Computed values

regular Ge-Ge bond with an added H atom near the GeO2/Ge(001) interface, depth in Ge = 1.1 Å, relative to interface 1 / DFT-r2SCAN (remark: one site in one model; the passivant doesn't stay bonded at the defect; the defect moves or rebonds away from this site; includes a wider rearrangement of the stack; the same calculation in HSE06 missed its lab check) / (+1/-1) charge transition level above the Ge VBM 0.05 eV